Calculated properties

1. PtRu2Ta [P4/mmm]: HSE DOS near E_F (about ±0.4 eV) 0.505 states/eV per atom
2. GaPt6Y [P4/mmm], Pd on the Pt site (PdPt) (next to 2 Ga, 8 Pt and 2 Y), 1 in every 24 substituted: GGA-PBEsol DOS near E_F (about ±0.4 eV) 0.590 states/eV per atom
3. PtSTe [C2/m], neutral Pt antisite on the Te site (PtTe), cell size N_atoms = 36: rVV10 DOS near E_F (about ±0.4 eV) 0.301 states/eV per atom
4. Ta2V2GeSi [P4mm], Zr substituting for Ta (next to 4 Ge and 1 Si), 1 in 8: r²SCAN DOS near E_F (about ±0.4 eV) 0.493 states/eV per atom
5. Ni3Ag6Sb2 [C2/m]: r²SCAN DOS near E_F (about ±0.4 eV) 0.490 states/eV per atom
6. Co7Al [Fm-3m], Ga substituting for Co (next to 12 Co), 1 in 28: HSE DOS near E_F (about ±0.4 eV) 0.269 states/eV per atom, spin polarization P close to the Fermi level -10.17 %, highest spin moment of any atom 1.789 Bohr magnetons
7. Hf5ZrN5 [C2/m], neutral Hf vacancy (site 1 of 3), 44-atom cell: HSE DOS near E_F (about ±0.4 eV) 0.262 states/eV per atom
8. GaTi3C [R-3m]: HSEsol DOS near E_F (about ±0.4 eV) 0.435 states/eV per atom
9. Mg3AgCu2 [P4/mmm], neutral Cu vacancy, 24-atom cell: GGA-PBEsol DOS near E_F (about ±0.4 eV) 0.324 states/eV per atom
10. CaYSc2Se4 [P2/m], neutral Y interstitial, 32-atom cell: GGA-PBEsol DOS near E_F (about ±0.4 eV) 0.522 states/eV per atom
11. ZnFrAs [P-6m2], Ag on the Zn site (AgZn), 1 in every 12 substituted: GGA-PBEsol DOS near E_F (about ±0.4 eV) 0.170 states/eV per atom
12. Ru6ZrSc5 [Immm]: BEEF-vdW DOS near E_F (about ±0.4 eV) 0.801 states/eV per atom